HfZrV2S8 (P1) by PBEsol+U (remark: doubtful: it includes the strain energy of another functional's geometry) -> energy relative to the composition-weighted average of HfVS4 and ZrVS4 in their Pc forms 0.076 meV atom⁻¹